[r2SCAN+rVV10] Au₂PdO₄ (I4₁/a, #88): bulk modulus B_0 = 50 GPa
[DFT-r2SCAN] Na4WO5 (I4/m), no spin: bulk modulus B_0 = 57 GPa
[r2SCAN+U] CoO₂ (Pa3̄, #205): bulk modulus B_0 = 271 GPa
[DFT-r2SCAN] Be₁₈Co₂Fe₂Mo (Fd3̄m, #227): bulk modulus B_0 = 148 GPa
[r2SCAN+rVV10] Sn₉Si₁₆O₃₀S₂₀ (C2, #5): bulk modulus B_0 = 33 GPa
[DFT-r2SCAN] In₃Rh₂Ti₃ (P6̄2m, #189): bulk modulus B_0 = 136 GPa
[DFT-r2SCAN] Ga₂CuZr₂Lu (Cmcm, #63), spin-paired calculation: bulk modulus B_0 = 102 GPa
[r2SCAN+rVV10] BaAg₂Te₂ (I4/mmm, #139), spin-paired calculation: bulk modulus B_0 = 46 GPa
[DFT-r2SCAN] theta-Al2O3 (C2/m): bulk modulus B_0 = 205 GPa [experiment: Al2O3 (phase not stated): bulk modulus 263 GPa]
[DFT-PBE] Tm3Ni7B2 (R-3m): bulk modulus B_0 = 142 GPa
[DFT-r2SCAN] Al₆NiCo (Pmc2₁, #26): bulk modulus B_0 = 129 GPa
[DFT-r2SCAN] Pa₂AlBaN₅ (Immm, #71): bulk modulus B_0 = 180 GPa